DFT (r2SCAN) run on tetragonal TiPtO4 (I41md, #109), P_O center (next to 2 Pt and 1 Ti), 1 in 24 finished: substitutional energy = 3.66 eV